[PBEsol+U] CmSi₂ (space group I4₁/amd, tetragonal): computed energy band gap = 0.0 eV
[LDA] Ru₂Co₃Si₁₀ (space group R3̄m, rhombohedral), at a pressure of 10 GPa: D(E) averaged from about 0.4 eV below to about 0.4 eV above EF = 0.329 states/eV per atom